Simulation summary

BaAgTeF (P4/nmm) by r2SCAN+rVV10 → B0 49 GPa
Cd₄InLiMgS₁₂Zn₅ (P2/m) by r2SCAN+rVV10 → B0 52 GPa